Computed values

Task: estimate the r²SCAN with spin–orbit coupling result for CaNiIn2 [Cmcm] (r2SCAN structure, axes a < c < b).
Answer: product ρλ of resistivity and mean free path (constant mean free path, along a) 14.3 ×10⁻¹⁶ Ω m², product ρλ of resistivity and mean free path (constant mean free path, along b) 22.0 ×10⁻¹⁶ Ω m², product ρλ of resistivity and mean free path (constant mean free path, along c) 11.8 ×10⁻¹⁶ Ω m² and product ρλ of resistivity and mean free path (constant mean free path, from the conductivity's mean over directions) 15.0 ×10⁻¹⁶ Ω m²

Q: What does GGA-PBEsol give for MgZr2 [R-3m] (r2SCAN structure)?
A: The product ρλ of resistivity and mean free path (constant mean free path, along a) is 14.3 ×10⁻¹⁶ Ω m², the product ρλ of resistivity and mean free path (constant mean free path, along c) is 55.9 ×10⁻¹⁶ Ω m² and the product ρλ of resistivity and mean free path (constant mean free path, from the conductivity's mean over directions) is 19.0 ×10⁻¹⁶ Ω m².

Q: What does GGA-PBEsol give for LaNi [Cmcm] (r2SCAN structure, axes a < c < b)?
A: The product ρλ of resistivity and mean free path (constant mean free path, along a) is 11.6 ×10⁻¹⁶ Ω m², the product ρλ of resistivity and mean free path (constant mean free path, along b) is 20.0 ×10⁻¹⁶ Ω m², the product ρλ of resistivity and mean free path (constant mean free path, along c) is 8.72 ×10⁻¹⁶ Ω m² and the product ρλ of resistivity and mean free path (constant mean free path, from the conductivity's mean over directions) is 12.0 ×10⁻¹⁶ Ω m².

Q: What does r²SCAN with spin–orbit coupling give for IrGa2 [Cmcm] (r2SCAN structure, axes a < c < b)?
A: The product ρλ of resistivity and mean free path (constant mean free path, along a) is 9.48 ×10⁻¹⁶ Ω m², the product ρλ of resistivity and mean free path (constant mean free path, along b) is 65.8 ×10⁻¹⁶ Ω m², the product ρλ of resistivity and mean free path (constant mean free path, along c) is 54.8 ×10⁻¹⁶ Ω m² and the product ρλ of resistivity and mean free path (constant mean free path, from the conductivity's mean over directions) is 21.6 ×10⁻¹⁶ Ω m².

Task: estimate the GGA-PBEsol result for YAg2In [Fm-3m] (r2SCAN structure).
Answer: product ρλ of resistivity and mean free path (constant mean free path) 15.7 ×10⁻¹⁶ Ω m²

Task: estimate the GGA-PBEsol result for SrHg [Pm-3m] (r2SCAN structure).
Answer: product ρλ of resistivity and mean free path (constant mean free path) 14.6 ×10⁻¹⁶ Ω m²

Task: estimate the LAK result for famatinite Cu3SbS4 [I-42m] (r2SCAN structure) (remark: its Fermi surface is small, so slight doping could change this greatly; it has a gap, or nearly one, in some functional, so may be no metal).
Answer: product ρλ of resistivity and mean free path (constant mean free path, along a) 235 ×10⁻¹⁶ Ω m², product ρλ of resistivity and mean free path (constant mean free path, along c) 290 ×10⁻¹⁶ Ω m² and product ρλ of resistivity and mean free path (constant mean free path, from the conductivity's mean over directions) 251 ×10⁻¹⁶ Ω m²

Q: What does LAK give for LuOs2 [P63/mmc] (remark: not checked against measurements)?
A: The product ρλ of resistivity and mean free path (constant mean free path, along a) is 16.1 ×10⁻¹⁶ Ω m², the product ρλ of resistivity and mean free path (constant mean free path, along c) is 6.53 ×10⁻¹⁶ Ω m² and the product ρλ of resistivity and mean free path (constant mean free path, averaged over directions) is 10.8 ×10⁻¹⁶ Ω m².